Computed values

* Ca₂N₂Se (C2/c): PBEsol formation enthalpy -1.11 eV per atom
* titanium vanadium nitride (TiV₂N) (P4/nmm): PET-OMAD-S (machine-learned potential) formation enthalpy -1.00 eV per atom
* Zn₂PCl₂ (C2/m): MS0 (remark: doubtful: the cell isn't fully relaxed) formation enthalpy -0.71 eV per atom
* In₄N₂PSb (Cm): HSE06 formation enthalpy 0.23 eV per atom
* Hf₂PtSeS₃Te₂ (Cm): rVV10 formation enthalpy -0.92 eV per atom
* Mg-Au-Pd compound MgAuPd₂ (P4/mmm): MS1 formation enthalpy -0.58 eV per atom
* LuFeO3 (R-3c): HSE06 (remark: doubtful: it includes the strain energy of another functional's geometry) formation enthalpy -2.59 eV per atom
* VMoN2 (P-3m1): r²SCAN (remark: doubtful: two programs disagree under PBEsol) formation enthalpy -0.88 eV per atom